crystal, system, theory, work function [eV]
ZrAuIn, "slab cut parallel to the (10-10) plane, thickness: approx. 12 Å, indexing: ordered cell, substitution: Ag for outermost Au", DFT-LDA, 4.13